Within HSE06+D3, BaAgAuF12 (Pmm2) (remark: doubtful: the cell and its end members may not have kept one structure) is found to have an energy of mixing from BaAu2F12 and BaAg2F12 in the P-4m2 structure of -0.140 meV/atom.